{"compound": "bare Ru(0001)", "system": "reaction Ta(NMe2)5 → Ta(NMe2)4* + NMe2* (Ta(NMe2)5 = pentakis(dimethylamido)tantalum) at a full inhibitor layer of acetylacetone (enol) (bound by Hacac → C5H7O2* + ½ H2; 2.5 per nm²), 1.57 nm² cell, gas at 10 Pa", "method": "transition-state theory on r²SCAN+rVV10", "remark": "not checked against measurements; from a constrained structure, not a true saddle; the inhibitors move aside, over an unknown barrier; with estimated vibrations", "log10(ν / s⁻¹) of the reaction out of the adsorbed state at 250 °C": 9.0, "log10 of the first-order rate constant for reaction of the adsorbed species, in s⁻¹, at 250 °C": -16.9}
{"compound": "amorphous SiO2 with 4.1 OH per nm²", "system": "reaction O-[C5H13O2Si]* + MoOCl4 → O-MoCl4(O[C5H13O2Si])* at a full inhibitor layer of trimethoxy(propyl)silane (bound by Si(nPr)(OMe)3 + H* → SiC5H13O2* + CH4O; 2.8 per nm²), less one molecule per cell,, 1.45 nm² cell, gas at 10 Pa", "method": "transition-state theory on r²SCAN+rVV10", "remark": "not checked against measurements; an unconfirmed saddle; one patch of a glass that a learned potential made; the slab has a lower form; with estimated vibrations", "log10(ν / s⁻¹) of the reaction out of the adsorbed state at 400 °C": 11.8, "log10 of the first-order rate constant for reaction of the adsorbed species, in s⁻¹, at 400 °C": -6.8}
{"compound": "clean tungsten (110) surface", "system": "reaction [C6H5N]H* + Ta(NtBu)(NMe2)3 → [C6H5N]Ta(NtBu)(NMe2)2* + HNMe2 (Ta(NtBu)(NMe2)3 = (tert-butylimido)tris(dimethylamido)tantalum) at a full inhibitor layer of aniline (bound by aniline → C6H6N* + ½ H2; 2.0 per nm²), 1.48 nm² slab cell, gas phase at 10 Pa", "method": "transition-state theory on r²SCAN+rVV10", "remark": "not checked against measurements; with estimated vibrations", "log10(ν / s⁻¹) of the reaction out of the adsorbed state at 250 °C": 9.1, "log10 of the first-order rate constant for reaction of the adsorbed species, in s⁻¹, at 250 °C": 2.1}
{"compound": "amorphous Al2O3 with 7.2 OH per nm²", "system": "reaction C3H7Cl2OSi* + H2 → C3H8Cl2OSi + H* at a full inhibitor layer of trichloro(propyl)silane (bound by Si(nPr)Cl3 + H* → SiC3H7Cl2* + HCl; 2.7 per nm²), 1.11 nm² cell, gas at 10 Pa", "method": "transition-state theory on r²SCAN+rVV10", "remark": "this method missed its lab check on layers' densities and losses; one patch of a glass that a learned potential made; the slab has a lower form; with estimated vibrations", "log10(ν / s⁻¹) of the reaction out of the adsorbed state at 250 °C": 10.1, "log10 of the first-order rate constant for reaction of the adsorbed species, in s⁻¹, at 250 °C": -11.4}
{"compound": "clean TiN (100) facet", "system": "reaction Hf(NEtMe)4 → Hf(NEtMe)3* + NEtMe* (Hf(NEtMe)4 = tetrakis(ethylmethylamido)hafnium), 1.16 nm² slab cell, gas phase at 10 Pa", "method": "transition-state theory on r²SCAN+rVV10", "remark": "this method missed its lab check on sticking probabilities; crowded by its periodic images; with estimated vibrations", "log10(ν / s⁻¹) of the reaction out of the adsorbed state at 250 °C": 13.0, "log10 of the first-order rate constant for reaction of the adsorbed species, in s⁻¹, at 250 °C": -0.3}
{"compound": "amorphous HfO₂ with 6.7×10¹⁴ OH/cm²", "system": "reaction MoCl5 → MoCl4* + Cl* at a full inhibitor layer of 3-hexyne (bound by hexyne + H* → C6H11*; 2.5 per nm²), 1.19 nm² slab cell, gas phase at 10 Pa", "method": "transition-state theory on r²SCAN+rVV10", "remark": "not checked against measurements; an unconfirmed saddle; includes a rearrangement of the surface; one patch of a glass that a learned potential made; the adsorbed precursor is ionized, so this holds only at about one per cell; with estimated vibrations", "log10(ν / s⁻¹) of the reaction out of the adsorbed state at 400 °C": 10.7, "log10 of the first-order rate constant for reaction of the adsorbed species, in s⁻¹, at 400 °C": 3.8}
{"compound": "a-Si₃N₄ surface bearing 4.3 NH₂ groups and 4.3 NH groups per nm²", "system": "reaction [C2H3O2]* + MoO2Br2 → Br* + [C2H3O2]MoO2Br at a full inhibitor layer of acetic acid (bound by AcOH + NH2* → C2H3O2* + NH3; 4.3 per nm²), 1.16 nm² slab cell, gas phase at 10 Pa", "method": "transition-state theory on r²SCAN+rVV10", "remark": "not checked against measurements; from a constrained structure, not a true saddle; its edge-sharing tetrahedra may be unusually reactive; one patch of a glass that a learned potential made; the slab has a lower form; with estimated vibrations", "log10(ν / s⁻¹) of the reaction out of the adsorbed state at 400 °C": 13.2, "log10 of the first-order rate constant for reaction of the adsorbed species, in s⁻¹, at 400 °C": -5.2}